- In3AlSb2As2 [C2]: PBEsol energy of formation -0.2 eV per atom